DFT results

Compound & System & Theory & Remark & Result \\
\hline
AlAs & Si incorporated on the As sublattice (Si$_{As}$), q = -1, defect density 1×10²⁰ cm⁻³, without phonon-carrier scattering & HSE06 (partly with r²SCAN force constants) + T-matrix and Boltzmann transport & the same calculation in r2SCAN missed its lab check on dopants that give free carriers; the defect's scattering is probably a little low & lattice thermal conductivity at 200 K 94.8 W/(m K); lattice thermal conductivity at 400 K 49.2 W/(m K); lattice thermal conductivity at 600 K 32.5 W/(m K) \\
polar orthorhombic (Pca21) Hf0.5Zr0.5O2 with Si on 6.25% of the cation sites & (001) film at -2% biaxial strain, one quasi-random Hf15Zr15Si2O64 cell, uniform polarization reversal with oxygen crossing the cation planes, through Pbcm & HSE06 on r²SCAN+rVV10 geometries & not checked against measurements & switching barrier 182.1 meV per formula unit \\